Ge in place of Si at the interface of CoSi2(110) on Si(110), 1.59×10¹⁴ per cm² by HSE06 (remark: an idealized interface; the same calculation in r2SCAN failed its lab check) -> ΔSBH for electrons (doped − undoped) 0.00 eV
NiGe(001) contact to Ge(001) with gallium substituted for germanium at the interface, 2D concentration of 1.03×10¹⁴ atoms per cm² by HSE06 (remark: the Fermi level reaches a band edge; an idealized interface; the same calculation in r2SCAN failed its lab check) -> electron Schottky barrier height 0.70 eV, hole Schottky barrier height 0.04 eV
AlₓGa₁₋ₓSb (x = 0.1875)/In₀.₀₆₂₅Al₀.₆₂₅Ga₀.₃₁₂₅Sb heterojunction on a (001) Al₀.₁₈₇₅Ga₀.₈₁₂₅Sb substrate by HSE06 + SOC -> conduction-band edge of In₀.₀₆₂₅Al₀.₆₂₅Ga₀.₃₁₂₅Sb above that of Al₀.₁₈₇₅Ga₀.₈₁₂₅Sb 0.324 eV, valence-band edge of Al₀.₁₈₇₅Ga₀.₈₁₂₅Sb above that of In₀.₀₆₂₅Al₀.₆₂₅Ga₀.₃₁₂₅Sb 0.166 eV, calculated energy gap of Al₀.₁₈₇₅Ga₀.₈₁₂₅Sb 0.791 eV, calculated energy gap of In₀.₀₆₂₅Al₀.₆₂₅Ga₀.₃₁₂₅Sb 1.282 eV
Fm-3m Ca(111) on P63/mmc V2AlC(0001) by r2SCAN+rVV10 -> ideal work of separation 2.31 J m⁻², shortest interatomic distance across the interface 2.88 Å, work function difference (Ca minus V₂AlC) -1.77 eV
crystalline Ti₃HfC₄/alumina gate stack, with 4.5 interfacial O atoms per nm² by r²SCAN (remark: a learned potential made the glass; this method failed its lab check) -> metal gate effective work function 3.849 eV
C2/m Pt₃Si(101̄)/Fm3̄m cesium hydride (110) by r2SCAN+rVV10 with HSE06 band edges (remark: this method failed a lab check: a barrier's change between two metals on one substrate) -> n-SBH 0.97 eV, p-SBH 2.25 eV
AgMg on amorphous HfO2 by r2SCAN with HSE06 band edges (remark: a learned potential made the glass; doubtful) -> p-SBH 4.446 eV
film of Fm3̄m silver(110) on Pmn2₁ Cu₂CdSiS₄(010) by r2SCAN+rVV10 -> shortest interatomic distance across the interface 2.57 Å, dipole potential step across the interface -0.38 eV